First-principles data

Within r²SCAN+D3(BJ), MgZn2Se3 (#36) is found to have a hole mass (harmonic mean over directions) of 0.410 m_e.
dititanium carbide (#63) (same cell size and shape as Ti2O) was studied in DFT (LDA), where its density of states within about 0.2 eV of the Fermi level equals 0.581 states/eV per atom.
Within PET-MAD-S 1.6 (machine-learned potential), Ga5AlN4P2 (P3m1) is found to have a shear modulus (Hill average) of 71.65 GPa, a Young's modulus (Hill average) of 183.5 GPa, an elastic constant C11 of 223.0 GPa, an elastic constant C12 of 86.86 GPa, an elastic constant C13 of 88.00 GPa and an elastic constant C33 of 290.3 GPa.
AlLa2 (#15) was studied in AM05, where its density of states within about 0.2 eV of the Fermi level equals 1.177 states/eV per atom.